Computed values

In₅PtZr in P4/mmm, Al-for-In substitution (Al_{In}) (11-fold site), 1 in 20 by rMS-RPBEl (remark: doubtful: it includes the strain energy of another functional's geometry) → substitution energy -0.28 eV
Ge₉Si₂Sn in Cm, As-for-Ge substitution (As_{Ge}) (site 4 of 9), 1 in 27 by revTPSS (remark: doubtful: it includes the strain energy of another functional's geometry) → substitution energy 0.50 eV
N₂WY in Pnma, O-for-N substitution (O_{N}) (next to 3 W and 3 Y), 1 in 16 by DFT (LDA) (remark: doubtful: it includes the strain energy of another functional's geometry) → substitution energy -1.73 eV
BHf₂Ru₆ in Fm-3m, Ga-for-B substitution (Ga_{B}), 1 in 4 by DFT-HSE06 → substitution energy 3.11 eV
RhTi₅ in P4/mmm, Mn-for-Ti substitution (Mn_{Ti}) (next to 1 Rh and 12 Ti), 1 in 20 by DFT-HSE06 → substitution energy 1.41 eV
HfS₂Se₂Ti in P3m1, Te-for-S substitution (Te_{S}) (site 2 of 4), 1 in 12 by rVV10 → substitution energy 1.64 eV
TiRu2NiAl2 in P4mm, Hf substituting for Ti, 1 in 4 by DFT-HSE06 → substitution energy 0.41 eV
Nb₂Ti in I4/mmm, Ta-for-Ti substitution (Ta_{Ti}), 1 in 9 by DFT-r2SCAN → substitution energy -0.13 eV
RbSr2BiO5 in Immm, N substituting for O (6-fold site), 1 in 20 by DFT-r2SCAN → substitution energy 5.06 eV
rutile iridium oxide, Mn-for-Ir substitution (Mn_{Ir}), 1 in 8 by TM (remark: doubtful: it includes the strain energy of another functional's geometry) → substitution energy -2.81 eV
B₂C₂HfSr in P-3m1, N-for-C substitution (N_{C}), 1 in 8 by DFT-PBEsol → substitution energy 0.72 eV
Ag₂Si₂Y in I4/mmm, Ti-for-Y substitution (Ti_{Y}), 1 in 5 by DFT-HSE06 → substitution energy 2.62 eV